Simulation summary

W(110)-(2×1) with 0.5 ML of O in threefold hollow sites, surface W atom (bonded to O and 10 W, and to In of the adsorbate; 1.2 Å below the adsorbate-free surface's top heavy atom; one of 2 alike) beside the adsorbed product of the step InMe3 → InMe2* + Me*, coverage 0.88 × 10¹⁴ cm⁻²
functional: r²SCAN+rVV10
remark: the product may have lower forms
bonded W–O distance: 2.08 Å
shortest W–W bond: 2.64 Å
max. W-W bond distance: 3.22 Å
W(surface)-In(adsorbate) bond distance: 3.15 Å